First-principles data

formula, space group, theory, remark, onset of direct absorption at 1 per μm [eV], calculated onset above band gap [eV], onset of direct absorption at 10 per μm [eV], direct absorption at 589 nm [per μm], efficiency of an ideal solar cell 0.5 μm thick by direct absorption [%]
Rb3Na2I3Cl2, I4/mmm, r2SCAN+rVV10 shifted to the HSE06 gap, -, 4.79, 0.05, 5.68, 0.00, 0.0
CsRb2GaO3, C2/m, r2SCAN shifted to the HSE06 gap, -, 4.44, 0.32, 5.27, 0.00, 0.0
triclinic Pr2MoTe4O14, P-1, r2SCAN shifted to the HSE06 gap, 4f levels left out, 4.76, 0.33, 5.04, 0.00, 0.0
Sn(BF4)I, C2/m, r2SCAN+rVV10 shifted to the HSE06 gap, -, 4.33, 0.26, 4.72, 0.00, 0.0
orthorhombic caesium arsenate, Pnma, r2SCAN shifted to the HSE06 gap, -, 5.96, 0.80, 6.41, 0.00, 0.0
tetragonal CaMg30VO32, P4/mmm, r2SCAN+U shifted to the HSE06 gap, -, 5.76, 2.56, 6.79, 0.00, 0.0
monoclinic Lu(IO3)F2, C2, r2SCAN shifted to the HSE06 gap, -, 5.42, 0.05, 5.79, 0.00, 0.0
C14H14Cl2N4Zn, P21, r2SCAN+rVV10 shifted to the HSE06 gap, -, 5.29, 0.01, 5.39, 0.00, 0.0